Simulation summary

We ran r2SCAN+U on Zn₂WO₄ (zinc tungsten oxide) (space group No. 15) and found that its n(Zn 3d) per atom summed over filled states is 10, its occupied Zn 3d band centre relative to the VBM is -6.20 eV, its n(W 5d) per atom summed over filled states is 3.0, its occupied W 5d band centre relative to the VBM is -6.44 eV, its n(O 2p) per atom summed over filled states is 5.0 and its occupied O 2p band centre relative to the VBM is -5.05 eV. When intermetallic DyTi₂Ga₄ (space group No. 139) is calculated with DFT-r2SCAN, the n(Ga 4p) per atom summed over filled states is 2.3 and the DOS-weighted average of E − E_F over occupied Ga 4p states is -3.05 eV. We ran DFT-r2SCAN on intermetallic Hf₃CoPd₂Zn₃ (space group No. 189) and found that its n(Hf 5d) per atom summed over filled states is 3.3, its DOS-weighted average of E − E_F over occupied Hf 5d states is -2.87 eV, its n(Co 3d) per atom summed over filled states is 7.9, its DOS-weighted average of E − E_F over occupied Co 3d states is -2.66 eV, its n(Pd 4d) per atom summed over filled states is 9.3 and its DOS-weighted average of E − E_F over occupied Pd 4d states is -3.96 eV. When intermetallic MgGa₂Al (space group No. 62) is calculated with DFT-r2SCAN, the n(Ga 4s) per atom summed over filled states is 1.2, the DOS-weighted average of E − E_F over occupied Ga 4s states is -6.46 eV, the n(Ga 4p) per atom summed over filled states is 2.4, the DOS-weighted average of E − E_F over occupied Ga 4p states is -3.72 eV, the n(Al 3p) per atom summed over filled states is 2.2 and the DOS-weighted average of E − E_F over occupied Al 3p states is -4.22 eV. When V5Mo2Cr2 (space group P-1) is calculated with DFT-r2SCAN, the n(V 3d) per atom summed over filled states is 3.9, the DOS-weighted average of E − E_F over occupied V 3d states is -1.47 eV, the n(Mo 4d) per atom summed over filled states is 5.4, the DOS-weighted average of E − E_F over occupied Mo 4d states is -2.46 eV, the n(Cr 3d) per atom summed over filled states is 5.1 and the DOS-weighted average of E − E_F over occupied Cr 3d states is -1.81 eV. When ordered La₂Sn₀.₅Ge₀.₅Te (space group No. 10) is calculated with r2SCAN+rVV10, the n(La 5d) per atom summed over filled states is 2.0, the DOS-weighted average of E − E_F over occupied La 5d states is -1.91 eV, the n(La 4f) per atom summed over filled states is 0.1, the DOS-weighted average of E − E_F over occupied La 4f states is -1.25 eV, the n(Sn 5s) per atom summed over filled states is 1.3 and the DOS-weighted average of E − E_F over occupied Sn 5s states is -6.36 eV. When YPdGa5 (space group P4/mmm) is calculated with DFT-r2SCAN, the n(Ga 4p) per atom summed over filled states is 1.9 and the DOS-weighted average of E − E_F over occupied Ga 4p states is -3.70 eV. When Y₆C₂NSe₃ (space group No. 12) is calculated with DFT-r2SCAN, the n(Se 4p) per atom summed over filled states is 4.7 and the DOS-weighted average of E − E_F over occupied Se 4p states is -4.25 eV. We ran DFT-r2SCAN on intermetallic La₂IrSn₂ (space group No. 12) and found that its n(La 5d) per atom summed over filled states is 2.1, its DOS-weighted average of E − E_F over occupied La 5d states is -2.03 eV, its n(La 4f) per atom summed over filled states is 0.2, its DOS-weighted average of E − E_F over occupied La 4f states is -1.49 eV, its n(Ir 5d) per atom summed over filled states is 8.1 and its DOS-weighted average of E − E_F over occupied Ir 5d states is -2.33 eV. When gallium monophosphide (GaP) (space group No. 136) is calculated with DFT-r2SCAN, the n(Ga 4s) per atom summed over filled states is 1.0, the occupied Ga 4s band centre relative to the VBM is -7.15 eV, the n(Ga 4p) per atom summed over filled states is 1.8, the n(P 3p) per atom summed over filled states is 3.7 and the occupied P 3p band centre relative to the VBM is -3.01 eV. We ran DFT-r2SCAN on BaPt3In4 (space group R-3m) and found that its n(Ba 5p) per atom summed over filled states is 6.0, its DOS-weighted average of E − E_F over occupied Ba 5p states is -13.49 eV, its n(Pt 5d) per atom summed over filled states is 9.2, its DOS-weighted average of E − E_F over occupied Pt 5d states is -3.10 eV, its n(In 5s) per atom summed over filled states is 1.2 and its DOS-weighted average of E − E_F over occupied In 5s states is -5.63 eV. When C₃₀H₃₀CoF₆N₆O₂ (space group No. 2) is calculated with r2SCAN+rVV10, the n(N 2p) per atom summed over filled states is 3.2, the occupied N 2p band centre relative to the VBM is -5.30 eV, the n(H 1s) per atom summed over filled states is 0.6, the occupied H 1s band centre relative to the VBM is -6.77 eV, the n(Co 3d) per atom summed over filled states is 7.2 and the occupied Co 3d band centre relative to the VBM is -1.82 eV.